At the r²SCAN+rVV10 level, the reaction HfI4 → HfI3* + I* at a full inhibitor layer of acetylacetone (enol) (bound by Hacac → C5H7O2* + ½ H2; 2.5 per nm²) on clean (0001) surface of ruthenium (in-plane cell area 1.57 nm²) (remark: not checked against measurements; other bonds change too; the inhibitors move aside, over an unknown barrier) shows a reaction energy (from the separated reactants to the adsorbed products) of -2.25 eV.

According to r²SCAN+rVV10, the reaction O-H* + AlMe2(OiPr) → O-AlMe(OiPr)* + CH4 (AlMe2(OiPr) = isopropoxodimethylaluminium) on H/O/TiN(111) with a full O layer on the next-layer N sites and an H:O ratio of 1:3, H sitting on O (in-plane cell area 0.93 nm²) (remark: not checked against measurements) has a reaction energy (from the separated reactants to the separated products) of -3.02 eV.